Computed values

According to r2SCAN meta-GGA, CdMgZn₂S₃Se (Pm, #6) has a polycrystalline transverse sound velocity of 2.452 km s⁻¹ and a Debye temperature Θ_D from the average sound velocity of 290.5 K.